DFT results

At the RPBE ΔSCF on r2SCAN+rVV10 geometries level, a surface Ta atom (bonded to 3 N, and to Cl and Hf of the adsorbate; level with the adsorbate-free surface's top heavy atom; one of 2 alike) beside reacted HfCl4 (split into Cl2Hf (on Ta) and 2 × Cl (on Ta)) on bare θ-TaN(0001), ending in Ta (surface coverage 1.12 nm⁻²) (remark: its lab check passed, but had no case like this; the surface is metastable, as it has a lower form; other products may be lower) shows a core-level Ta 4f7/2 binding-energy shift (relative to the substrate's own line) of -0.96 eV.
At the r2SCAN ΔSCF on r2SCAN+rVV10 geometries level, a Ta atom (bonded to 4 N, and to O of the surface) of intact adsorbed Ta(NtBu)(NMe2)3 on hydroxylated α-Al2O3(0001) surface with 15.3 bridging OH groups per nm² (surface coverage 0.73 nm⁻²) (remark: not checked against measurements; less sure for a transition metal in a compound) shows a core-level Ta 4f7/2 binding-energy shift (relative to Ta bonded to 4 N in gaseous Ta(NtBu)(NMe2)3) of -0.50 eV, an initial-state part of the Ta 4f7/2 shift (relative to Ta bonded to 4 N in gaseous Ta(NtBu)(NMe2)3) of 0.36 eV and a final-state (screening) part of the Ta 4f7/2 shift (relative to Ta bonded to 4 N in gaseous Ta(NtBu)(NMe2)3) of -0.86 eV.